First-principles data

CaN<sub>2</sub>Si (No. 122) | DFT-r2SCAN | hole effective mass in the heaviest direction 5.92 m_e | separation ΔE between the top valence band and the next lower band at the hole band edge 0.00 eV | minimum energy separation to the next conduction band for states near the CBM 0.51 eV | minimum splitting between the top two valence bands near the VBM 0.00 eV
BInO<sub>2</sub> (No. 167) | DFT-r2SCAN | hole effective mass in the heaviest direction 2.13 m_e | separation ΔE between the top valence band and the next lower band at the hole band edge 0.64 eV | minimum energy separation to the next conduction band for states near the CBM 0.00 eV | minimum splitting between the top two valence bands near the VBM 0.27 eV | splitting between the spin-up and spin-down conduction band minima 0.00 eV | energy separation between the VBM and the opposite-spin valence band edge 0.00 eV
Ba2Pb(BO3)2 (C2/m) | DFT-r2SCAN | hole effective mass in the heaviest direction 17.07 m_e | separation ΔE between the top valence band and the next lower band at the hole band edge 1.19 eV | minimum energy separation to the next conduction band for states near the CBM 0.93 eV | minimum splitting between the top two valence bands near the VBM 1.01 eV
BiZnAsBr2 (Pm) | r²SCAN+D4 (remark: or more) | hole effective mass in the heaviest direction 50 m_e
Br<sub>2</sub>NbO<sub>4</sub>Ta (No. 6) | a calculation of effective masses (r²SCAN on HSE06+D3's structure, without spin-orbit coupling) | hole effective mass in the heaviest direction 11.6 m_e | separation ΔE between the top valence band and the next lower band at the hole band edge 0.43 eV | minimum energy separation to the next conduction band for states near the CBM 0.47 eV | minimum splitting between the top two valence bands near the VBM 0.10 eV
AgBr (No. 129) | DFT-r2SCAN | hole effective mass in the heaviest direction 1.25 m_e | separation ΔE between the top valence band and the next lower band at the hole band edge 0.00 eV | minimum energy separation to the next conduction band for states near the CBM 3.98 eV | minimum splitting between the top two valence bands near the VBM 0.00 eV | r2SCAN-calculated average conduction-band effective mass parallel to the layers 0.26 m_e; vs lab value: AgBr (Fm-3m): hole mass = 1.1 m_e
K3Ag3Bi2 (R-3m) | r²SCAN+rVV10 | hole effective mass in the heaviest direction 1.22 m_e | separation ΔE between the top valence band and the next lower band at the hole band edge 0.00 eV | minimum energy separation to the next conduction band for states near the CBM 0.20 eV | minimum splitting between the top two valence bands near the VBM 0.00 eV | mean effective mass m* of the heavier charge carrier 0.82 m_e | e–h directional contrast 24.8
Cl<sub>3</sub>Mn (No. 146) | r²SCAN+rVV10 (remark: or more) | hole effective mass in the heaviest direction 50 m_e